First-principles data

Calculations on Va_{Ti} (q = 0) in α-PbO2-type titania (supercell of 24 atoms) with DFT-PBEsol yield a mean outward NN displacement Δr around the defect of 0.155 angstrom and a maximum displacement of a host atom from its unrelaxed position of 0.291 angstrom.